First-principles data

| formula | space group | theory | formation energy per atom [eV/atom] |
|---|---|---|---|
| Ti2CoIr2AgAl2 | P-4m2 | r²SCAN | -0.71 |